First-principles data

Formula & System & Theory & Result \\
\hline
product complex of the gas-phase ligand exchange MoCp2Cl2 + Si2H6 → MoHCp2Cl + SiH3SiH2Cl & singlet state & ωB97X-D3(BJ) & silicon–chlorine distance for the bond that the reaction forms 2.08 angstrom; Mayer bond order for the silicon–chlorine bond established in the course of the reaction 1.05 \\
saddle point for the gas-phase VOCl$_3$ + SiH$_2$Cl$_2$ → V(SiH$_2$ClO)Cl$_4$ addition & S = 0 pathway & ωB97X-D3(BJ) & breaking Si–Cl bond length 2.30 angstrom; Mayer bond order of the breaking Si–Cl bond 0.68; forming V–Cl bond length 2.56 angstrom; V–Cl Mayer bond order (forming bond) 0.51; forming Si–O bond length 1.90 angstrom; Si–O Mayer bond order (forming bond) 0.56 \\